First-principles data

compound	symmetry	system	functional	remark	mh* (harmonic average over directions) [m_e]
Hf3Si3N8	Imm2	pressure: 16 GPa	DFT-LDA	doubtful	0.751